First-principles data

[r2SCAN] IrIn5 (space group Pmma): ρ × λ (worst axis) = 30.2 ×10⁻¹⁶ Ω m²
[r2SCAN+rVV10] SrCdAsI (space group R-3m): effective mass of conduction electrons within the a–b plane = 0.11 m0